| formula | space group | case | theory | result | expt. |
|---|---|---|---|---|---|
| tetragonal IrCu8 | I4/mmm | - | PET-OMat-S (machine-learned potential) | min. optical phonon freq. at Γ (imag. as negative) 117.5 cm-1 | - |
| monoclinic InSeS | P21/c | - | LDA | V/N 25 A^3/atom | - |
| Ag | Fm-3m | -0.75% biaxial strain in the (110) plane | HSE06 | computed bandgap 0.0 eV | unstrained Ag (Fm-3m): band gap = 0 eV (a metal, no gap) |
| ZrSi2-type hafnium digermanide | - | under biaxial strain of -4.5% in the (010) plane, other dimensions fixed | r²SCAN | average nearest-neighbor distance 2.564 Å; distance from germanium to the closest atom in its first coordination shell 2.495 Å; distance from germanium to the furthest atom in its first coordination sphere 2.801 Å | - |